DFT results

At the DFT-HSE06 level, Hf3Ge2 (101) [P4/mbm, No. 127] (9.7 Å thick) shows a near-Fermi-level density of states (DOS, window half-width ≈ 0.2 eV) of 0.560 states/eV per atom.
At the DFT-HSE06 level, a Ni substitutional on Mg in post-perovskite MgGeO3 [Cmcm, No. 63] (1 out of 6) shows an a-axis lattice constant of 2.802 Å, a lattice constant b of 9.379 Å, a lattice constant c of 6.965 Å, an average nearest-neighbor distance at the 8-coordinate dopant site of 2.292 Å and a relative variation of the volume per atom of 0.940 %.
According to DFT-PBEsol, a F substitutional on Cl in RbBr2Cl [P-1, No. 2] (1 out of 6) has an a-axis lattice constant of 6.047 Å, a lattice constant b of 7.552 Å, a lattice constant c of 8.533 Å, a mean dopant–nearest-neighbour distance of 2.151 Å and a relative variation of the volume per atom of -0.817 %.
At the r2SCAN+D3(BJ) level, a neutral Zr-on-Hf antisite (site 1 of 2) in Hf2ZrTiS8 [P3m1] (36-atom cell, from the pure elements) shows an energy of formation of 0.05 eV.
At the mTASK level, neutral interstitial S in CuPS [Pnma, No. 62] (24-atom supercell) shows a near-Fermi-level density of states (DOS, window half-width ≈ 0.4 eV) of 0.028 states/eV per atom.
At the DFT-r2SCAN level, InKI3 [R3, No. 146] shows an average volume per atom of 44.9 Å3/atom.
According to DFT-PBEsol, Ni2RuFe5Co8 [Fmm2, No. 42] has a magnetic moment of 1.56 μB per atom.
According to DFT-r2SCAN, a thin (100)-oriented layer of Al6Ni3PtCo2 (film thickness ca. 12 Å, Miller indices {102} in the underlying tetragonal lattice, Ir substitution at the outermost Co positions) has a magnetic moment of 0.08 μB per atom.
According to DFT-HSE06, Ga4Co2RuY [R-3m, No. 166] has a calculated E_g of 0.00 eV.
According to BEEF-vdW, the (11-20) surface of MgPtO3 [R3c] (7.7 Å film) has an electron affinity of 6.31 eV.
According to PBEsol+DMFT, Pt4Pd2Y2Si [C2/m, No. 12] has a highest long-lived on-site d-electron moment in the paramagnetic (PM) phase of 0.014 μ_B, a max. d-shell μ_inst of 0.725 μ_B and a QP mass enhancement of 1.004.
According to DFT-PBEsol, VNb2Ti (110) [F-43m, No. 216] (4.5 Å thick) has a workfunction of 4.38 eV.